First-principles data

Q: What does PET-MAD-S 1.6 (machine-learned potential) give for Sn₃SiSe₈ (space group C2/m)?
A: The bulk modulus B0 is 46 GPa.

Task: estimate the PBE+D3(BJ) result for cinnabar-type mercury telluride.
Answer: bulk modulus B0 30 GPa
Experimentally, HgTe (F-43m) has a bulk modulus of 47.59 GPa.

Q: What does DFT-r2SCAN give for cubic PTO (space group Pm3̄m)?
A: The bulk modulus B0 is 193 GPa.
Experiment gives PbTiO3 (P4mm) a bulk modulus of 81.56 GPa.

Q: What does DFT-PBEsol give for Li₂Pt (space group P6/mmm)?
A: The bulk modulus B0 is 73 GPa.